Task: estimate the r²SCAN on HSE06 geometries result for vanadium on the silicon site in zinc-blende silicon carbide (3C polytype, charge -1, spin 1, about Td symmetry, nucleus: V with 4 C at 2.02 Å, part of the defect and with the most spin) (remark: not checked against measurements).
Answer: CQ(⁵¹V) 0.00 MHz

Q: What does r²SCAN+rVV10 give for a short-circuited TiN(111)/Al0.67Sc0.33N(0001)/TiN(111) capacitor with a wurtzite film and Ti-terminated electrodes (8 cation planes, ordered zigzag-chain alloy, strained rock-salt TiN (film lattice), abrupt monodomain, Ru replacing the metal of the top electrode's first plane, P toward the top interface) (remark: not checked against measurements; the electrode is strained by up to 5.6%)?
A: The ΔSBH_n (top interface, relative to unmodified) is -0.02 eV.

Task: estimate the HSE06-D3//r²SCAN+rVV10 result for F2 adsorbed on hydroxylated β-Ga2O3(010), with 5.8 terminal OH and 5.8 bridging OH per nm² (coverage 0.73 per nm², reacted: split into OHF (with OH from the surface, unbound) and F (on Ga), 1 F-F bond opened) (remark: not checked against measurements; other products may be lower).
Answer: energy change on reactive adsorption of the gas-phase molecule (negative if exothermic) -2.30 eV

Task: estimate the LAK ΔSCF on r²SCAN geometries result for an O atom (neighbours Ga at 1.83 Å (which has 4 O), Ga at 1.87 Å (4 O), Zn at 1.94 Å (3 O); 2.61 Å from the defect) at interstitial H (charge -1; as H on metal; nearest metals Zn at 1.6 Å, Zn at 1.7 Å, Zn at 2.8 Å, Ga at 3.0 Å and Zn at 3.1 Å) in amorphous Ga-Zn-O with Ga:Zn = 2:1 (remark: not checked against measurements; a learned potential made the glass; usually not the lowest form at this charge; without the cell's charged background, about 0.2 eV higher per unit of positive charge).
Answer: O 1s core-level binding energy shift relative to the O average in the defect-free film 0.12 eV

Task: estimate the r²SCAN+rVV10 result for a shorted MIM structure with rhodium-terminated RhAl(001) plates and a (001)-oriented P4mm PbZr0.5Ti0.5O3 insulator (16 cation planes thick, ending in (Zr,Ti)O2 below and PbO above, ordered alloy, CsCl-type RhAl strained to fit the film, abrupt single-domain model, polarized toward the top interface) (remark: the same calculation in HSE06 missed its lab check; the electrode is strained by up to 5.2%).
Answer: Φn (P pointing away from the interface) 1.53 eV, electron barrier Φe at the interface with positive bound polarization charge 1.06 eV, φBp at the interface where P points from the electrode into the film 1.28 eV and depth of the valence-band maximum below the electrode Fermi level (P toward the interface) 1.75 eV

Q: What does HISS give for an H interstitial near the Al2SiO5/GaN(0001) interface (2.5 Å into the amorphous Al2SiO5 from interface 1, the Ga face, (0001), of GaN against Al2SiO5, bonded to 1 O at charge +1, bonded to 1 Al + 1 Si at charge -1, Fermi level at the VBM of GaN, against H2 molecules) (remark: one site in one model; includes a wider rearrangement of the stack; not checked against measurements)?
A: The formation energy, charge state -1 is 4.39 eV.

Task: estimate the rev-vdW-DF2 result for the band of the O-H stretch of hydrogen-bonded OH bonded to two Al (the lower in wavenumber of 2 such; one mode per cell) at the reacting site after the step O-H* + MoOCl4 → O-MoOCl3* + HCl on hydroxylated α-Al2O3(0001) (15.3 bridging OH/nm²) (cell area 1.4 nm²) (remark: the product may have lower forms).
Answer: mean length of the bonds involved in the stretch 0.984 Å

Q: What does rev-vdW-DF2//r²SCAN+rVV10 give for the reaction AsH2* → AsH* + H* (decomposition of an adsorbed fragment; the group's H moves to a surface Ge atom that is three or more bonds from its site, and its As atom bonds to a surface Ge atom that is two bonds from its site) at the two atoms of one dimer (Ge-AsH2 and Ge-H) on otherwise clean Ge(001)-2×1 (2.56 nm² cell) (remark: r2SCAN+rVV10 missed its lab check on barriers; a lower path may exist; other bonds change too; the saddle covers only part of the step)?
A: The forward reaction barrier, Ea,fwd is 1.71 eV.